Computed values

r²SCAN+rVV10 predicts that a shorted capacitor of tetragonal (P4mm) BaTiO3 (001) between Pt(001) electrodes (17 cation planes thick, ending in TiO2, fcc Pt strained to fit the film, abrupt single-domain model, planes counted from the interface that the polarization points away from) (remark: not checked against measurements) has a mean cation Bader charge q_Bader in cation plane 1 of 2.17 e, a mean cation Bader charge q_Bader in cation plane 2 of 1.57 e, a mean cation Bader charge q_Bader in cation plane 3 of 2.29 e, a mean cation Bader charge q_Bader in cation plane 4 of 1.56 e, a mean cation Bader charge q_Bader in cation plane 5 of 2.30 e and a mean cation Bader charge q_Bader in cation plane 6 of 1.56 e.